First-principles data

Calculations on In<sub>2</sub>Na<sub>2</sub>O<sub>3</sub>Rb<sub>2</sub> (P-1) with HSE06 yield a computed band gap of 0.91 eV.

With r2SCAN+rVV10, we obtain for Br<sub>4</sub>FNa<sub>2</sub>Sc (P4/mmm) a computed band gap of 3.42 eV.

Calculations on Be<sub>2</sub>O<sub>7</sub>SiY<sub>2</sub> (P2<sub>1</sub>) with r2SCAN yield a computed band gap of 5.13 eV.

With r2SCAN, we obtain for Hf<sub>3</sub>N<sub>6</sub>Si<sub>2</sub> (P-3m1) a computed band gap of 0.00 eV.